First-principles data

Sc3As2 (#62) by r2SCAN -> Sc-3d N(EF) per eV per Sc atom 0.92, As-4s N(EF) per eV per As atom 0.005, As-4p N(EF) per eV per As atom 0.070
MnCr2TiSe6 (#146) by r2SCAN -> magnetization 0.61 T
Pd3PtCu (#11) by r2SCAN -> density of states at the Fermi level 1.06 per eV per atom
Pd13Sb2 (#2) by r2SCAN -> main component Vzz of the EFG tensor at Sb -5.21 ×10²¹ V/m², EFG asymmetry (Sb) 0.92, abs(CQ) for Sb 68.5 MHz, highest NQR transition frequency for Sb 18.4 MHz
K3Tl3CrBr8 (#12) by r2SCAN+U+rVV10 -> hole effective mass at 21° from [101] 7.1 m_e, hole effective mass along the b axis 16 m_e, hole effective mass at 13° from [10−1] 19 m_e
Nb2VSe6 (#2) by r2SCAN+rVV10 -> nearest-neighbour bond length d(Nb–Se) 2.45 Å, nearest-neighbour bond length d(V–Se) 2.56 Å
AmAgZnP2 (P3m1) by r2SCAN -> density of states at the Fermi energy including spin-orbit interaction 0.55 per eV per atom
Ca9As3N2 (#164) by r2SCAN -> G 32.3 GPa, modulus of elasticity in tension 79.8 GPa, lateral contraction ratio ν 0.24, theoretical density 3.14 g/cm3, incompressibility K 50.4 GPa, universal anisotropy index A^U 0.60
TaNb5Mo6 (#71) by r2SCAN -> ωp 7.74 eV, vF,rms 8.28 ×10⁵ m/s, ρ·λ 7.12 ×10⁻¹⁶ Ω m², ωp,min 7.27 eV, largest intraband plasma frequency 8.17 eV, resistivity × MFP along the best axis 6.42 ×10⁻¹⁶ Ω m²
TaNb14Au (#123) by r2SCAN -> avg. Bader vol. (Ta) 18.8 Å3, avg. Bader vol. (Nb) 17.4 Å3, avg. Bader vol. (Au) 23.3 Å3
K3MoO(SH)S3 (Pmn21) by r2SCAN+rVV10 -> second-order elastic constant C11 39.5 GPa, second-order elastic constant C12 12.6 GPa, second-order elastic constant C13 13.5 GPa, second-order elastic constant C22 40.2 GPa, second-order elastic constant C23 12.5 GPa, second-order elastic constant C33 37.0 GPa
Ca2Y (#164) by r2SCAN -> formation enthalpy 0.09 eV per atom
TiCu (P4mm) by r2SCAN -> avg. Bader vol. (Ti) 12.2 Å3, avg. Bader vol. (Cu) 15.9 Å3
La2Au2SnGe (#156) by r2SCAN -> number of electrons in occupied 5s states per Sn atom 1.4, centroid of the occupied Sn 5s PDOS (EF = 0) -7.91 eV, number of electrons in occupied 5p states per Sn atom 3.1, centroid of the occupied Sn 5p PDOS (EF = 0) -2.60 eV, number of electrons in occupied 4s states per Ge atom 1.5, centroid of the occupied Ge 4s PDOS (EF = 0) -8.82 eV
Hf4Pd7Ga6 (#229) by r2SCAN -> volume per atom 16.4 Å³/atom
NiCo3As3S5 (#146) by r2SCAN -> second-order elastic constant C11 216 GPa, second-order elastic constant C12 66.7 GPa, second-order elastic constant C13 79.8 GPa, second-order elastic constant C33 234 GPa, second-order elastic constant C44 99.0 GPa, second-order elastic constant C14 3.0 GPa